Computed values

We ran vdW-DF on thiourea phase V (thiocarbamide) (at 4 GPa) (remark: doubtful) and found that its hole mass (harmonic mean over directions) is 1.078 m_e. We ran RPA@r2SCAN on Na2 S2 Sr1 in #164 and found that its formation energy is -1.83 eV/atom. When Co3 Nb1 Si2 in #123 is calculated with DFT-PBEsol, the volume is 11.4 Å³/atom. We ran PET-MAD-S 1.6 (machine-learned potential) on Au2 C3 Ga2 in #160 and found that its lowest optical phonon at the zone centre (negative if imaginary) is -53.92 cm⁻¹. When Ca2Ir4InGe3 in P-4m2 (-1.2% uniaxial strain along [001]) is calculated with r2SCAN+D3(BJ), the density of states within about 0.2 eV of the Fermi level is 0.409 states/eV per atom, the energy relative to the unstrained cell is 0.728 meV/atom and the uniaxial stress, positive in tension is -1.285 GPa. We ran DFT-r2SCAN on Rh3 W1 in #194 (remark: doubtful: two programs disagree under PBEsol) and found that its refractive index at 589 nm is 5.669 and its extinction coefficient at 193 nm is 2.562. When Fe1 Nb8 in #69 is calculated with DFT-PBEsol, the elastic Debye temperature is 309.3 K. When Ag1 K1 O2 in #47 (-2% biaxial strain in the (001) plane) is calculated with TASK, the mean electron effective mass is 1.01 m_e. We ran r2SCAN-L on L12 Pt3Sn in Pm-3m (+1% uniaxial strain along [111]) and found that its density of states within about 0.2 eV of the Fermi level is 0.303 states/eV per atom, its mean Fermi velocity is 2.916 10⁵ m/s, its energy relative to the unstrained cell is 0.886 meV/atom and its uniaxial stress, positive in tension is 1.774 GPa. When Pr2O2S (praseodymium oxysulphide) in #164 is calculated with PBEsol+U+SOC, the net magnetic moment is 0.78 μB/atom. When Lu2SiSe in R-3m is calculated with DFT-PBEsol, the elastic constant C13 is 52.15 GPa, the elastic constant C33 is 128.4 GPa, the elastic constant C44 is 69.28 GPa, the Poisson's ratio (Hill average) is 0.247, the longitudinal speed of sound in a polycrystal is 3.957 km/s and the transverse speed of sound in a polycrystal is 2.295 km/s. When Au1 F6 Hf1 in #148 is calculated with DFT-r2SCAN, the volume is 15.3 Å³/atom. When Co2 Ni1 Pt2 in #44 (-0.75% biaxial strain in the (001) plane) is calculated with DFT-r2SCAN, the density of states within about 0.2 eV of the Fermi level is 0.911 states/eV per atom, the spin polarisation near the Fermi level is -68.20 % and the largest spin moment on one atom is 2.024 μB. When Pd2 Pt1 Se6 in #12 is calculated with r2SCAN-L, the density of states within about 0.2 eV of the Fermi level is 0.332 states/eV per atom. When Al1 Mo3 Nb3 V1 in #146 is calculated with OFR2, the density of states within about 0.2 eV of the Fermi level is 0.700 states/eV per atom. We ran DFT (LDA) on C26H12Br4GaS14 in #11 (+1.6% biaxial strain in the (001) plane) and found that its density of states within about 0.4 eV of the Fermi level is 0.061 states/eV per atom.